Calculated properties

Crystal; Space group; Theory; Remark; Heat of formation [eV/atom]
VK₃O₈; #121; r²SCAN; -; -1.43
RhPtAl2; I4/mmm; r2SCAN+SOC; -; -1.07
Ga₃In₃Sc₄La₂; #139; HSE; -; -0.56
BeMgCsCl₅; #1; PET-OMat-S (machine-learned potential); -; -1.92
AlRu₃Ti₂; #123; GGA-PBEsol; -; -0.76
Cd₂AsBr; #122; rev-vdW-DF2; doubtful: it includes the strain energy of another functional's geometry; -0.41
Ba₂N₂Br; #15; PET-OMat-S (machine-learned potential); -; -1.18
Ga₂InBaGe; #44; r²SCAN; -; -0.43
Hf2GaN; P63/mmc; r²SCAN; -; -1.22
VCu₂BaS₄; #23; r²SCAN; -; -1.10
VMo5; Cmmm; PET-OMat-S (machine-learned potential); -; -0.07
Zr₂SnS₃Se₃; #156; rVV10; -; -1.13